r2SCAN+rVV10 gives a surface Zn atom (bonded to 3 O, and to F of the adsorbate; 2.6 Å below the adsorbate-free surface's top heavy atom) beside reacted HF (split into F (on Zn) and H (on O)) on fluorinated wurtzite ZnO(10-10), with 11.9 F per nm² (coverage 0.75 per nm²) (remark: the surface is metastable, as it has a lower form; other products may be lower) a min. Zn-O bond distance of 1.88 Å, a length of the longest zinc–oxygen bond of 2.00 Å and a length of the Zn-F bond to the adsorbed species of 2.07 Å.